Calculated properties

HgCd3Se4 (P-43m) by derived from AMSET without the carriers' screening of phonons (r2SCAN's bands fitted to HSE06's, with spin-orbit coupling), and from the phonons' Boltzmann equation (r2SCAN+rVV10) => dimensionless figure of merit at 600 K, optimised over electron concentration, with the phonon thermal conductivity scaled from 300 K 0.321
CsLuZnTe3 (Cmcm) by derived from AMSET without the carriers' screening of phonons (r2SCAN's bands fitted to HSE06's, with spin-orbit coupling), and from the phonons' Boltzmann equation (r2SCAN+rVV10) => dimensionless figure of merit at 600 K, optimised over electron concentration, with the phonon thermal conductivity scaled from 300 K 0.5
cinnabar-type HgSe by derived from AMSET without the carriers' screening of phonons (r2SCAN's bands fitted to HSE06's, with spin-orbit coupling), and from the phonons' Boltzmann equation (r2SCAN+rVV10) => dimensionless figure of merit at 600 K, optimised over electron concentration, with the phonon thermal conductivity scaled from 300 K 0.677
monoclinic Cu<sub>2</sub>MgSiSe<sub>2</sub>S<sub>2</sub> (C2) by derived from AMSET without the carriers' screening of phonons (r2SCAN's bands fitted to HSE06's, with spin-orbit coupling), and from the phonons' Boltzmann equation (r2SCAN) => dimensionless figure of merit at 600 K, optimised over electron concentration, with the phonon thermal conductivity scaled from 300 K 0.14
orthorhombic CuBeGaSe<sub>3</sub> (C222<sub>1</sub>), temperature: 600, bands: hse06, carriers: electrons, doping: 19 by derived from AMSET without the carriers' screening of phonons (r2SCAN's bands fitted to HSE06's, with spin-orbit coupling), and from the phonons' Boltzmann equation (r2SCAN) => dimensionless figure of merit at 600 K, optimised over electron concentration, with the phonon thermal conductivity scaled from 300 K 0.069
orthorhombic Ag<sub>2</sub>CdGeS<sub>4</sub> (Pna2<sub>1</sub>) by derived from AMSET without the carriers' screening of phonons (r2SCAN's bands fitted to HSE06's, with spin-orbit coupling), and from the phonons' Boltzmann equation (r2SCAN) => dimensionless figure of merit at 600 K, optimised over electron concentration, with the phonon thermal conductivity scaled from 300 K 0.55
rhombohedral ordered CdTe<sub>0.8</sub>S<sub>0.2</sub> (R3m) by derived from AMSET without the carriers' screening of phonons (r2SCAN's bands fitted to HSE06's, with spin-orbit coupling), and from the phonons' Boltzmann equation (r2SCAN+rVV10) => dimensionless figure of merit at 600 K, optimised over electron concentration, with the phonon thermal conductivity scaled from 300 K 0.148
K2ZnTe2 (Ibam) by derived from AMSET without the carriers' screening of phonons (r2SCAN's bands fitted to HSE06's, with spin-orbit coupling), and from the phonons' Boltzmann equation (r2SCAN) => dimensionless figure of merit at 600 K, optimised over electron concentration, with the phonon thermal conductivity scaled from 300 K 0.3564
wurtz-stannite Cu<sub>2</sub>MgSiSe<sub>4</sub> by derived from AMSET without the carriers' screening of phonons (r2SCAN's bands fitted to HSE06's, with spin-orbit coupling), and from the phonons' Boltzmann equation (r2SCAN) => dimensionless figure of merit at 600 K, optimised over electron concentration, with the phonon thermal conductivity scaled from 300 K 0.191
tetragonal ordered Hg<sub>0.5</sub>Cd<sub>0.25</sub>Zn<sub>0.25</sub>S (I-4), temperature: 600, bands: hse06, carriers: electrons, doping: 19 by derived from AMSET without the carriers' screening of phonons (r2SCAN's bands fitted to HSE06's, with spin-orbit coupling), and from the phonons' Boltzmann equation (r2SCAN+rVV10) => dimensionless figure of merit at 600 K, optimised over electron concentration, with the phonon thermal conductivity scaled from 300 K 0.411
hexagonal KCuTe (P6<sub>3</sub>/mmc) by derived from AMSET without the carriers' screening of phonons (r2SCAN's bands fitted to HSE06's, with spin-orbit coupling), and from the phonons' Boltzmann equation (r2SCAN) => dimensionless figure of merit at 600 K, optimised over electron concentration, with the phonon thermal conductivity scaled from 300 K 0.16
aragonite-type SrCO<sub>3</sub> by derived from AMSET without the carriers' screening of phonons (r2SCAN's bands fitted to HSE06's, with spin-orbit coupling), and from the phonons' Boltzmann equation (r2SCAN) => dimensionless figure of merit at 600 K, optimised over electron concentration, with the phonon thermal conductivity scaled from 300 K 0.0367